Calculated properties

crystal; symmetry; case; functional; result
MgSe2Zn; P-4m2, No. 115; As interstitial defect (As_i), alloy with an ordered atomic arrangement; DD-RSH-CAM; "As–Zn nearest-neighbour bond length for charge +1 2.38 angstrom; As–Se nearest-neighbour bond length for charge 0 2.35 angstrom; As–Zn nearest-neighbour bond length for charge -1 2.35 angstrom"
MgSe8Zn7; F-43m, No. 216; As interstitial defect (As_i), alloy with an ordered atomic arrangement; r²SCAN; "As–Zn nearest-neighbour bond length for charge +1 2.30 angstrom; As–Se nearest-neighbour bond length for charge 0 2.31 angstrom; As–Se nearest-neighbour bond length for charge -1 2.35 angstrom"